First-principles data

1. Pb3Y (Pm-3m): DFT-LDA softest optical mode frequency at q = 0 (negative if unstable) 69.08 cm^-1
2. rutile iridium(IV) oxide: DFT-LDA softest optical mode frequency at q = 0 (negative if unstable) 165.7 cm^-1
3. PbSi5N8 (R-3m): PET-OMat-S (machine-learned potential) softest optical mode frequency at q = 0 (negative if unstable) 126.8 cm^-1
4. Mo4W2TaTi (R-3m): EAM (force field) softest optical mode frequency at q = 0 (negative if unstable) 109.8 cm^-1
5. Pb3Sc2O5F2 (I4/mmm): DFT (PBEsol) softest optical mode frequency at q = 0 (negative if unstable) -106.3 cm^-1
6. MoW3S8 (P-6m2), uniaxial [1-100] strain of +0.5%: PBE+D3(BJ) softest optical mode frequency at q = 0 (negative if unstable) 20.26 cm^-1
7. AlIn2P2Sb (I4mm): PET-OMat-S (machine-learned potential) softest optical mode frequency at q = 0 (negative if unstable) 38.50 cm^-1
8. TiCuPtAl (P4mm): DFT (PBEsol) softest optical mode frequency at q = 0 (negative if unstable) 111.2 cm^-1
9. Al4PAs2Sb (Cm): GFN1-xTB (tight binding) softest optical mode frequency at q = 0 (negative if unstable) -25.76 cm^-1
10. LiLaOS (P4/nmm): DFT (PBE) softest optical mode frequency at q = 0 (negative if unstable) 74.83 cm^-1, average high-frequency dielectric constant 5.171, n∞ (orientational average) 2.274, refractive index difference ne − no -0.080
11. Be5Zn (P6/mmm): vdW-DF-cx (remark: doubtful: the result may have an error that comes from the set-up or the analysis) softest optical mode frequency at q = 0 (negative if unstable) 463.3 cm^-1
12. MgZnSSe (P3m1), +0.8% uniaxial strain along [0001]: DFT (PBEsol) softest optical mode frequency at q = 0 (negative if unstable) 39.57 cm^-1, average high-frequency dielectric constant 5.490, n∞ (orientational average) 2.343
13. Zr3GeO8 (C2/m): rigid-ion Morse (force field) softest optical mode frequency at q = 0 (negative if unstable) 168.5 cm^-1
14. MoWN2 (P63/mmc), +1.5% isotropic strain within the (0001) plane: DFT (PBE) softest optical mode frequency at q = 0 (negative if unstable) 72.78 cm^-1
15. carbon (C), 2D sheet: RPBE softest optical mode frequency at q = 0 (negative if unstable) 824.7 cm^-1
16. zirconium titanate (ZrTiO4) (I-4m2), uniaxial [001] strain of +1.5%: CHGNet 0.3.0 (machine-learned potential) softest optical mode frequency at q = 0 (negative if unstable) -183.8 cm^-1
17. K3Cl2Br (I4/mmm), uniaxial [110] strain of +3%: DFT (PBEsol) softest optical mode frequency at q = 0 (negative if unstable) 39.41 cm^-1
18. NiHfSi (F-43m), -0.75% isotropic strain within the (001) plane: PW91 softest optical mode frequency at q = 0 (negative if unstable) 238.5 cm^-1
19. MoTa (Cmmm): DFT (PBE) softest optical mode frequency at q = 0 (negative if unstable) 165.8 cm^-1
20. wurtzite cadmium(II) selenide (P63mc), uniaxial [0001] strain of -3%: DFT (PBEsol) softest optical mode frequency at q = 0 (negative if unstable) 30.96 cm^-1
21. Cs2InGaSe4 (I-42m): DFT-LDA softest optical mode frequency at q = 0 (negative if unstable) 49.78 cm^-1
22. KCdSb (P4/nmm), +1.5% uniaxial strain along [110]: SevenNet-0+D3(BJ) (machine-learned potential) softest optical mode frequency at q = 0 (negative if unstable) 33.70 cm^-1
23. Zr2SiGe (Pmmm): DFT (PBE) softest optical mode frequency at q = 0 (negative if unstable) 86.80 cm^-1
24. MgZn5O6 (R3): MACE-MPA-0 (machine-learned potential) softest optical mode frequency at q = 0 (negative if unstable) 98.52 cm^-1
25. ZnCa4O5 (R-3m): SevenNet-l3i5 (machine-learned potential) softest optical mode frequency at q = 0 (negative if unstable) 58.93 cm^-1
26. HfTi4C2N3 (Imm2): PET-OMat-S (machine-learned potential) softest optical mode frequency at q = 0 (negative if unstable) 133.0 cm^-1
27. dilithium oxide (Li2O) (Fm-3m), +1% isotropic strain within the (111) plane: DFT (PBE) softest optical mode frequency at q = 0 (negative if unstable) 419.5 cm^-1
28. MoCr2O9 (Cmmm): SevenNet-0 (machine-learned potential) softest optical mode frequency at q = 0 (negative if unstable) -487.8 cm^-1
29. Ti2N2Se (Cmc21): SevenNet-l3i5+D3(BJ) (machine-learned potential) softest optical mode frequency at q = 0 (negative if unstable) 39.16 cm^-1
30. AlGaO3 (R-3): MACE-MPA-0 (machine-learned potential) softest optical mode frequency at q = 0 (negative if unstable) 169.2 cm^-1
31. Cd2TeSe (P-4m2): bond-order (force field) softest optical mode frequency at q = 0 (negative if unstable) 80.02 cm^-1
32. AlBNP (P-6m2), +1.5% biaxial strain in the (0001) plane: PET-OMat-S+D3(BJ) (machine-learned potential) softest optical mode frequency at q = 0 (negative if unstable) 46.38 cm^-1